Calculated properties

crystal & system & functional & remark & result \\
\hline
SiF3CH3/W(110) & - & RPBE//rev-vdW-DF2 & the same calculation in rev-vdW-DF2 missed its lab check & adsorption energy (negative if bound) 0.21 eV; formation energy (against CH4(g), SiH4(g), HF(g) and H2(g)) -3.16 eV \\
Hf(OEt)4 adsorbed on Si(100)-(2×1), with one Cl on each dimer atom & coverage 0.42 per nm², intact & rev-vdW-DF2//r²SCAN+rVV10 & not checked against measurements; counts from the monomer, though the vapour can be largely dimers; at best metastable, as a reacted form is lower in r2SCAN+rVV10 & adsorption energy (negative if bound) -0.57 eV \\
NH3 on O-precovered Mo(110) (8.0 O/nm²) & 1.12 nm² cell & r²SCAN+rVV10//rev-vdW-DF2 & the same calculation in rev-vdW-DF2 missed its lab check on clean surfaces & adsorption energy (negative if bound) -1.24 eV; change in adsorption energy from the clean surface (positive if weaker) -0.03 eV \\
Ru(CH2CHCH2)2(cod) adsorbed on Ru(0001) & cod: 1,5-cyclooctadiene & optB88-vdW//rev-vdW-DF2 & the same calculation in rev-vdW-DF2 missed its lab check & adsorption energy (negative if bound) -1.45 eV; formation energy (against Ru(s), CH4(g) and H2(g)) 13.04 eV \\
tBuCOOH adsorbed on Si0.5Ge0.5(100)-(2×1), with one H on each dimer atom & coverage 0.82 per nm², intact & rev-vdW-DF2//r²SCAN+rVV10 & not checked against measurements; one random arrangement of the alloy; at best metastable, as a reacted form is lower in r2SCAN+rVV10 & adsorption energy (negative if bound) -0.36 eV \\
SiF4 adsorbed on amorphous InGaZnO4 with 6.9 OH per nm² & coverage 0.86 per nm², intact & ωB97M-V//r²SCAN+rVV10 & not checked against measurements; one small patch, and a learned potential made the glass; the surface is metastable, as it has a lower form; a bond of the surface opens & adsorption energy (negative if bound) -1.34 eV \\
SiH3N(CH3)2 adsorbed on the Si-terminated TiSi(210) surface (b < c < a) & - & RPBE//rev-vdW-DF2 & the same calculation in rev-vdW-DF2 missed its lab check & adsorption energy (negative if bound) -0.42 eV; formation energy (against CH4(g), NH3(g), SiH4(g) and H2(g)) 1.71 eV \\
MgCp2 adsorbed on bare Pt(111) & coverage 0.94 per nm², intact & vdW-DF2 & the same calculation in r2SCAN+rVV10 missed its lab check; partly dissociated, with a bond stretched by over 18% & adsorption energy (negative if bound) -1.59 eV \\